Calculated properties

According to rev-vdW-DF2, the band of the bend of OH bonded to two Hf (the higher in wavenumber of 2 such; 2 modes per cell) at the reacting site before the step O-H* + MoO2Cl2 → O-MoO2Cl* + HCl on hydroxylated m-HfO2(-111) with 2.3 terminal and 2.3 bridging OH groups per nm² (cell area 1.3 nm²) (remark: such values missed their lab check in r2SCAN+rVV10) has an intensity-weighted centroid of the harmonic frequencies of 1075 cm-1.

According to rev-vdW-DF2, solid Sn(C5H10NS2)2(tBu)2 (C5H10NS2 has SMILES CC(C)N(C)C(=S)[S-]) (molecular solid crystallizing in P2/c, primitive cell containing 2 formula units) has a mean Sn-S bond length of 2.617 Å, a mean Sn-C bond length of 2.284 Å, a closest intermolecular S···H contact of 2.79 Å, a closest intermolecular H···H contact of 2.19 Å and a closest intermolecular C···C contact of 3.43 Å.

According to r2SCAN+rVV10//rev-vdW-DF2, the elementary step CH2C(C)CHO* + * → CH2C(C)CO* + H* on Ru(10-15) (remark: not checked against measurements) has an energy of reaction with all species adsorbed separately of -0.28 eV.

At the r2SCAN+rVV10 level, the reaction Hf(NEtMe)4 → Hf(NEtMe)3* + NEtMe* (dissociative adsorption) on bare α-quartz SiO2(0001), closed by siloxane bridges (1.44 nm² surface cell) shows a TS distance between the Hf and O atoms that become bonded of 2.05 Å, a TS distance between the N and Si atoms that become bonded of 1.73 Å, a TS bond length of the Hf–N bond that is cleaved of 3.88 Å, a TS bond length of the O–Si bond that is cleaved of 2.68 Å and a lower bound on the imaginary vibrational wavenumber of the transition state of 37 cm-1.